Computed values

With B2GP-PLYP-D3(BJ)//ωB97X-D3(BJ), we obtain for the gas-phase dissociative ionization e⁻ + Ta(NtBu)F2 → Ta(NtBu)F⁺ + F + 2 e⁻ (remark: not checked against measurements) a thermochemical threshold energy at 0 K of 13.58 eV.
Calculations on the gas-phase dissociative electron attachment e⁻ + SnMe3(OAc) → SnMe3⁻ + OAc with PBE0-D3(BJ)//ωB97X-D3(BJ) (remark: not checked against measurements) yield a thermochemical threshold energy at 0 K of 2.45 eV.
Calculations on the gas-phase dissociative ionization e⁻ + PhSH → C6H5S⁺ (SMILES [S]c1ccccc1) + H + 2 e⁻ (parent molecule: benzenethiol) with r2SCAN-D4//ωB97X-D3(BJ) (remark: not checked against measurements; a ground state's spin is unsure) yield a thermochemical threshold energy at 0 K of 11.65 eV.
With ωB97M-V//ωB97X-D3(BJ), we obtain for the gas-phase DEA channel Ru(CO)₄(NH₃) + e⁻ → Ru(CO)₃(NH₃)⁻ + CO (remark: not checked against measurements) a thermochemical threshold energy at 0 K of 0.59 eV.
Calculations on the gas-phase dissociative ionization e⁻ + TeCl(NMe2) → Te(NMe2)⁺ + Cl + 2 e⁻ with PBE0-D3(BJ)//ωB97X-D3(BJ) (remark: not checked against measurements) yield a thermochemical threshold energy at 0 K of 10.24 eV.
Calculations on the gas-phase electron-impact dissociative ionization SeCl(NH₂) + e⁻ → Cl⁺ + Se(NH₂) + 2e⁻ with PBE0-D3(BJ)//ωB97X-D3(BJ) (remark: not checked against measurements) yield a thermochemical threshold energy at 0 K of 15.57 eV.
With CCSD(T)//ωB97X-D3(BJ), we obtain for the gas-phase dissociative ionization e⁻ + FeCl(CO)2 → Fe(CO)2⁺ + Cl + 2 e⁻ (remark: not checked against measurements; a ground state's spin is unsure) a thermochemical threshold energy at 0 K of 10.64 eV.
Calculations on the gas-phase ion-pair formation e⁻ + Ru(allyl)Br(CO) → Ru(allyl)Br⁻ + CO⁺ + e⁻ with r2SCAN-D4//ωB97X-D3(BJ) (remark: not checked against measurements) yield a thermochemical threshold energy at 0 K of 14.53 eV.
Calculations on the gas-phase DEA channel Pt(C₂H₄)(CO)₃ + e⁻ → Pt(CO)₃⁻ + C₂H₄ with B2GP-PLYP-D3(BJ)//ωB97X-D3(BJ) (remark: not checked against measurements) yield a thermochemical threshold energy at 0 K of -0.88 eV.
Calculations on the electron-attachment-induced cleavage of vapor-phase AlOCl₂ into neutral AlCl₂ and the atomic oxygen anion with r2SCAN-D4//ωB97X-D3(BJ) (remark: not checked against measurements) yield a thermochemical threshold energy at 0 K of 3.10 eV.
With PBE0-D3(BJ)//ωB97X-D3(BJ), we obtain for the gas-phase ion-pair formation e⁻ + TiCl3(StBu) → TiCl2(StBu)⁺ + Cl⁻ + e⁻ (remark: not checked against measurements) a thermochemical threshold energy at 0 K of 7.83 eV.
With ωB97M-V//ωB97X-D3(BJ), we obtain for the gas-phase electron-impact dissociative ionization C₂F₃I + e⁻ → F⁺ + CF₂CI + 2e⁻ (parent molecule: trifluoroiodoethylene) a thermochemical threshold energy at 0 K of 22.39 eV.